Ca3Au4Zn7 (space group C2/m) by r²SCAN -> spectral extent of optical hyperbolicity 0.00 eV, average imaginary part of the interband relative permittivity (800–2500 nm) 51
Nb12WSn3 (space group Pmmm) by r²SCAN -> spectral extent of optical hyperbolicity 0.00 eV, average imaginary part of the interband relative permittivity (800–2500 nm) 63